First-principles data

crystal; symmetry; system; theory; result
Sc6BSe5; No. 12; neutral vacancy on the Se sublattice (V(Se)) (site 1 of 3), supercell size: 36 atoms, reference: pure elements; PBEsol; ΔEf 3.9 eV
intermetallic Fe4PtPd2Ni3; No. 99; -; PBEsol; "a 2.602 Å; unit-cell edge length c 18.03 Å"